Computed values

CHGNet 0.3.0 (machine-learned potential) run on NaCl-type LaAs, -3.6% (001) biaxial strain (remark: without LO-TO splitting) finished: ω_max(Γ) = 114 cm-1
rev-vdW-DF2 run on Pb1 Se1 (space group Cmcm, #63) finished: a-axis lattice constant = 4.280 Å, b lattice parameter = 11.99 Å, c-axis lattice parameter = 4.474 Å, crystallographic density D_x = 8.279 g/cm^3, mean distance to the closest neighbouring atom = 2.847 Å [experimental value: Pb1 Se1 (Fm-3m): density 8.1 g/cm³ (300 K)]